Q: What does optB88-vdW//rev-vdW-DF2 give for the reaction Ti(CH3)Cl3* → TiCl3* + CH3* on Al-terminated γ-TiAl(110) precovered with 8.8 Cl per nm² (1.37 nm² surface supercell) (remark: the same calculation in rev-vdW-DF2 missed its lab check on clean surfaces' barriers; the layer has a lower arrangement that the search missed; the surface itself rearranges; counts from the reactant's rearranged layer; the top may be too high, as its layer is in a higher form than the reactant's; the search may have missed a lower arrangement of the layer; may include a further rebuilding of the surface; the layer is metastable; no saddle, and the path may rise further)?
A: The apparent barrier along the proposed path, referenced to the gas-phase reactant is 1.32 eV.

Q: What does r2SCAN+rVV10//rev-vdW-DF2 give for Al(C2H5)3* → Al(C2H5)2* + C2H5* on Ti-precovered, Al-terminated Al3Ti(110) (17.9 Ti/nm²) (1.4 nm² surface supercell) (remark: the same calculation in rev-vdW-DF2 missed its lab check on clean surfaces' barriers; the program warned about an electronic state; no saddle, and the path may rise further)?
A: The apparent barrier along the proposed path, referenced to the gas-phase reactant is -4.05 eV.

Q: What does RPBE//rev-vdW-DF2 give for the reaction Si2Cl6* → 2 SiCl3* on Ni/Si-terminated NiSi(111) precovered with 1.9 (EtCp) per nm² (1.54 nm² surface supercell) (remark: a lower path, on which other bonds change too, may exist; no saddle, and the path may rise further)?
A: The apparent barrier along the proposed path, referenced to the gas-phase reactant is 2.52 eV.

Q: What does optB88-vdW//rev-vdW-DF2 give for the reaction RhCl3* → RhCl2* + Cl* on Rh(111) precovered with 15.9 Zn per nm² (1.01 nm² cell) (remark: the same calculation in rev-vdW-DF2 missed its lab check on clean surfaces' barriers; no saddle, as the path falls straight to the products; a reactant or product has no intact minimum)?
A: The apparent barrier along the proposed path, referenced to the gas-phase reactant is -1.83 eV.